DFT results

With r2SCAN+U+rVV10, we obtain for AlMo(OH)6 (R3, rhombohedral) a density of 3.47 g/cm³ and an energy above competing phases of 15 meV/atom.
With r2SCAN, we obtain for BiMg2AlS5 (P3m1, trigonal) a theoretical least direct gap of 2.40 eV.
With r2SCAN, we obtain for ThMnFe (Imma, orthorhombic) a formation energy of 0.06 eV/atom.
With r2SCAN+U, we obtain for CrVF4 (C2/m) a formation energy of -2.83 eV/atom.